| compound | symmetry | functional | remark | InAlPAs–InGaPAs mixing energy (R3m endmembers as reference) [meV/atom] |
|---|---|---|---|---|
| GaAl2In3P3As3 | Cm | SCAN | doubtful: it includes the strain energy of another functional's geometry | 0.802 |